Calculated properties

orthorhombic copper germanate by r²SCAN+U => density 5.07 g/cc, energy above the lowest-energy combination of other phases 19 meV per atom; vs experiment: density = 5.11 g/cm³
CuSbSe in Pnma, No. 62 by r2SCAN => density 5.90 g/cc, energy above the lowest-energy combination of other phases 0 meV per atom, cohesive energy per atom 3.16 eV atom⁻¹, DOS(EF) 0.02 per eV per atom
LiGe10MoTe8Se4 in Cm, No. 8 by r²SCAN+rVV10 => density 5.95 g/cc, energy above the lowest-energy combination of other phases 109 meV per atom, cohesive energy per atom 3.45 eV atom⁻¹, DOS(EF) 0.00 per eV per atom
Li2PoO4 in P4122, No. 91 by r2SCAN => density 5.81 g/cc, energy above the lowest-energy combination of other phases 53 meV per atom, cohesive energy per atom 3.76 eV atom⁻¹
Cu2MgSiS4 in Pmn21, No. 31 by r2SCAN => density 3.43 g/cc, energy above the lowest-energy combination of other phases 2 meV per atom, cohesive energy per atom 4.09 eV atom⁻¹; vs experiment: density = 3.392 g/cm³ (orthorhombic, from X-ray cell)
Y2NiRhSb2 in I-42d, No. 122 by r2SCAN => density 7.27 g/cc, cohesive energy per atom 4.92 eV atom⁻¹, DOS(EF) 0.688 per eV per atom
magnesium indium selenide in I-4, No. 82 by r²SCAN+rVV10 => density 4.80 g/cc, energy above the lowest-energy combination of other phases 11 meV per atom, cohesive energy per atom 3.47 eV atom⁻¹
CrV2O5 in Cmcm, No. 63 by r2SCAN => density 4.44 g/cc, energy above the lowest-energy combination of other phases 49 meV per atom, cohesive energy per atom 5.93 eV atom⁻¹, DOS(EF) 0.20 per eV per atom